DFT results

compound & symmetry & case & method & remark & result \\
\hline
reaction Ru(PhEt)(chd)(g) + 22 O3(g) → Ru(s) + C6H6(g) + 8 CO2(g) + 22 O2(g) + 6 H2O(g) & - & PhEt: ethylbenzene, chd: 1,3-cyclohexadiene & ωB97M-V with measured sublimation enthalpies & this method missed its lab check & reaction enthalpy at 298 K -89.90 eV \\
bare NiSi(010), in the setting Pnma, whose b is the shortest axis & - & Cl atom (bonded to Si, and to Ni of the surface) of intact adsorbed Si2Cl6, coverage 0.89 per nm² & PBEsol ΔSCF on r2SCAN+rVV10 geometries & not checked against measurements; the thin slab distorts; the surface is metastable, as it has a lower form; at best metastable, as a reacted form is lower & core-level Cl 2p3/2 binding-energy shift (relative to Cl bonded to Si in gaseous Si2Cl6, after adding the adsorbate-free surface's work function) -1.34 eV \\
CH_ad → Cad + H_ad on Al/Ni-terminated NiAl(110) & - & - & r2SCAN+rVV10//rev-vdW-DF2 & not checked against measurements & reaction energy (each species adsorbed separately) 0.14 eV \\
single gas-phase pair of neutral He and Tc atoms & - & lowest electronic state found, unrestricted calculation & scalar-relativistic Hartree-Fock & unlike r2SCAN's & net number of unpaired spins (0.07 Å apart) 3; net number of unpaired spins (1.4 Å apart) 5; net number of unpaired spins (1.5 Å apart) 5 \\
m-HfO2 & - & Au_i, charge 0, spin 1/2, about C1 symmetry, nucleus: Hf with 7 O at 2.03 to 2.29 Å, 4.39 Å from the atom with the most spin & PBEsol on HSE06 geometries & this charge is never the stable one & net spin on the atom (in its Voronoi cell) 0.015 electrons \\
reduced-density amorphous InGaZnO4 (ρ = 5.24 g cm⁻³) & - & O atom (neighbours Ga at 1.89 Å (which has 4 O), In at 2.12 Å (3 O), In at 2.15 Å (5 O); 3.39 Å from the defect) at an O vacancy (charge 0; the missing O was bonded to 2 In and 2 Zn; nearest metals In at 1.5 Å, Zn at 2.3 Å, In at 2.3 Å, Zn at 3.3 Å and Ga at 3.4 Å), 1 eV smearing, energy calibration from the experimental ZnO peak position & r2SCAN with a full core hole & such values missed their lab check; a learned potential made the glass & onset of the O K-edge absorption (where the cross-section reaches 0.25 Mb) 531.23 eV; centroid of the O K-edge absorption (over 528 to 548 eV) 538.14 eV; peak energy of the O K-edge absorption (1st of 3 peaks) 533.1 eV; peak energy of the O K-edge absorption (2nd of 3 peaks) 536.4 eV; peak energy of the O K-edge absorption (3rd of 3 peaks) 542.3 eV \\
4H-SiC & P6_3mc, hexagonal & P_C-V_C pair, 4H polytype, charge +2, spin 1/2, on the quasi-cubic site of C and the quasi-cubic site of C, about C1 symmetry, nucleus: C with 4 Si at 1.87 to 1.90 Å, 4.96 Å from the atom with the most spin, mean of 2 alike & PBEsol on HSE06 geometries & - & isotropic ¹³C hyperfine coupling a 22.3 MHz; axial ¹³C hyperfine coupling b (A∥ = a + 2b) 3.26 MHz; net spin on the atom (in its Voronoi cell) 0.033 electrons \\
methylated amorphous SiO2 (a model of SiOCH), with 2.8 Si-CH3 and 1.4 OH per nm², carrying the product of O-H* + Ru(PhEt)(Et-chd) → O-Ru(PhEt)(Et-chd·H)* & - & H2 adsorbed, simulation cell cross-section 1.45 nm² & transition-state theory on r2SCAN+rVV10 & not checked against measurements; one patch of a glass that a learned potential made; the slab may have a lower form & log10 of the prefactor of molecular desorption in s⁻¹ (250 °C) 11.7; log10 of the rate constant of molecular desorption in s⁻¹ (150 °C) 12.1; log10 of the rate constant of molecular desorption in s⁻¹ (250 °C) 12.1; log10 of the rate constant of molecular desorption in s⁻¹ (350 °C) 12.0; log10 of the rate constant of molecular desorption in s⁻¹ (450 °C) 11.9 \\
the gas-phase dissociative ionization e⁻ + HCOOH → HCO⁺ + OH + 2 e⁻ & - & parent molecule: formic acid & ωB97M-V//ωB97X-D3(BJ) & - & thermochemical threshold energy at 0 K 12.84 eV \\
HfZrO4 & Pc & interstitial N, polar orthorhombic phase, Hf and Zr in alternate (001) planes, charge -2, spin 1/2, about C1 symmetry, nucleus: O with 1 N at 2.05 Å, 3 Zr at 2.12 to 2.75 Å and 1 Hf at 2.14 Å, part of the defect, 2.05 Å from the atom with the most spin & r2SCAN on HSE06 geometries & this charge is never the stable one; the sign means little, as η is near 1 & quadrupole coupling eQVzz/h of ¹⁷O -2.78 MHz \\
WSi2 & I4/mmm, tetragonal & Mg diffusion via vacancies, substitutional on the Si site, paired with V_Si & optB86b-vdW on r2SCAN geometries & not checked against measurements; may not be converged with the cell's size & solute-vacancy binding energy (positive if they attract) -0.13 eV \\
homogeneous gas-phase protolytic reaction between AlH(CH3)2 and HI producing AlH(CH3)I and CH4 & - & - & PBE0-D3(BJ)//ωB97X-D3(BJ) & the same calculation in ωB97M-V missed its lab check on activation energies & activation enthalpy at 298 K (from separated reactants, singlet path) -11.5 kJ/mol \\
amorphous Ta2O5 surface with an OH density of 4.7 nm⁻² & - & reaction AcOH → OAc* + H* (by O-H scission; AcOH = acetic acid), supercell area 1.27 nm², p_gas = 10 Pa & transition-state theory on HSE06-D3(BJ)//r2SCAN+rVV10 & r2SCAN+rVV10 missed its lab check on sticking probabilities; one patch of a glass that a learned potential made; the slab has a lower form; with estimated vibrations & log10 of the rate constant of the reaction from the adsorbed state in s⁻¹ (250 °C) 8.4 \\
amorphous SiCN:H with a hydrogen content of 21 at.% (simulation cell Si46N32C26H28) & - & reaction Si-H + NH3 → Si-NH2 + H2 of one molecule with one Si-H bond, at one 1.49 Å bond picked for a low transition state, with the attacked Si bonded to 1 H and 3 C, and the leaving H to 1 Si, at the transition state & r2SCAN+rVV10 & the glass is a bond-switching model; other bonds change too; the highest of 2 saddles & imaginary wavenumber with the rest of the glass held still 163 cm-1; distance from the attacked Si to the leaving H 2.11 Å; distance from the attacked Si to the molecule's N 1.94 Å; distance from the molecule's N to the transferred H 1.02 Å; distance from the leaving H to the transferred H 2.09 Å \\
Si(NH2)3–H molecule in an aqueous medium & - & dash indicates the target bond, before onset of attack & ωB97M-V/SMD//B3LYP-D4 & - & Si-H Wiberg bond order (bond to the leaving group) 0.83; intrinsic atomic orbital charge on the central Si 1.52 e; intrinsic atomic orbital charge on the leaving H -0.24 e; HOMO energy -9.310 eV; LUMO energy (may be a diffuse state) 1.067 eV \\
SiHOH* dissociation to SiOH* + H* at the (110) surface of molybdenum & - & - & optB88-vdW//rev-vdW-DF2 & the same calculation in rev-vdW-DF2 missed its lab check & activation barrier from the adsorbed reactant 0.04 eV \\
a-SiBCN containing 8 at.% H (Si28B24N54C8H10 cell) & - & reaction B-N + H2 → B-H + H-N of one molecule with one B-N bond, at one 1.46 Å bond picked as typical, with the attacked B bonded to 2 N and 1 C, and the leaving N to 2 B and 1 Si at angles of 113° and 137° to the bond, with the molecule beside it, before it reacts & r2SCAN+rVV10 & the glass is a bond-switching model & distance from the attacked B to the leaving N 1.46 Å; distance from the attacked B to the molecule's attacking H 5.90 Å; distance from the molecule's attacking H to the transferred H 0.75 Å; distance from the leaving N to the transferred H 6.47 Å \\
otherwise H-covered Si(001)-2×1 & - & band of the umbrella of SiH3 bonded to Ge (mixed with the umbrella of SiH3 bonded to Si; one mode per cell) at the reacting site after the step Si2H6(g) → SiH3* + SiH3* (at the two atoms of one dimer (bare Si and bare Ge)), 2.4 nm² cell & PBEsol & not checked against measurements; the product may have lower forms; rough, from few k-points & infrared intensity (per cell, summed over both in-plane directions) 270 km/mol \\
the gas-phase dissociation SnH2(NMe2)⁻ → SnH(NMe2) + H⁻ & - & - & ωB97M-V//ωB97X-D3(BJ) & not checked against measurements & dissociation energy at 0 K 2.61 eV \\
the gas-phase dissociation BHF2 → BF2 + H & - & - & ωB97M-V//ωB97X-D3(BJ) & not checked against measurements & bond dissociation energy at 0 K 4.67 eV \\
In-Ga-Zn oxide (amorphous, 2:1:2 metal atomic ratio) & - & In atom (bonded to 5 O; to 6 O without the defect; 3.65 Å from the defect) at interstitial H (charge -1; as a hydroxyl; nearest metals Zn at 2.6 Å, In at 2.7 Å, In at 2.7 Å, In at 2.8 Å and Zn at 3.0 Å) & LAK on r2SCAN geometries & such values missed their lab check, which had only other elements; a learned potential made the glass; metals trap two of the electrons, and in HSE06 such forms are almost never as stable as charge +1; includes a lasting rearrangement of the glass & quadrupole coupling C_Q of ¹¹⁵In 94 MHz \\
nitrogen ingress at the (110) face of tantalum & - & 1.6 nitrogen atoms nm⁻², surface to subsurface (depth ≤ 2.15 Å), most stable site in each region & BEEF-vdW on rescaled rev-vdW-DF2 geometries & - & overall barrier (without zero-point energy) 1.45 eV \\
amorphous In-Ga-Zn oxide (In:Ga:Zn = 1:3:6) & - & O atom (bonded to 1 Ga and 3 Zn; 2.99 Å from the defect) at an O vacancy holding one H (charge +1; as H on metal; the missing O was bonded to 2 Ga and 2 Zn; nearest metals Ga at 1.8 Å, Ga at 2.3 Å, Zn at 2.3 Å, Zn at 2.5 Å and Zn at 3.2 Å) & HSE06 on r2SCAN geometries & such values missed their lab check; a learned potential made the glass & quadrupole coupling C_Q of ¹⁷O -2.57 MHz \\
a-Si:H with C_H = 10 at.% (simulation cell: H12Si108) & - & one H2 molecule, one cell's bottleneck, ring atoms: 7 Si, center to nearest atom of undisturbed glass: 1.97 Å, shortest contact: H–Si 1.94 Å & PBE0-D3(BJ) on r2SCAN+rVV10 geometries & not checked against measurements; a learned potential made the glass; for the intact gas, which may also react with the glass & barrier to permeation (highest point of the easiest path through the glass, relative to the free gas) 1.41 eV; barrier to diffusion (highest point of the easiest path through the glass, relative to the lowest site) 1.54 eV \\